Calculated properties

a Ti2Ga3(100) slab (P4/m) (thickness t = 15.5 Å) was studied in r2SCAN meta-GGA, where its theoretical band gap equals 0.00 eV.
Within vdW-DF-cx, a RhBiSe(001) slab (P213) (thickness t = 12.6 Å) (remark: doubtful: the gap is so narrow that the bands may be crossed or inverted) is found to have a theoretical band gap of 0.09 eV.